Calculated properties

## Y2AuAl3 (space group Cm)
r²SCAN results
states at the Fermi level: 0.47 per eV per atom

## Sc2GaC (space group P6_3/mmc)
r²SCAN results
mean Bader basin volume (Sc): 10.9 Å³
mean Bader basin volume (Ga): 29.7 Å³
mean Bader basin volume (C): 17.4 Å³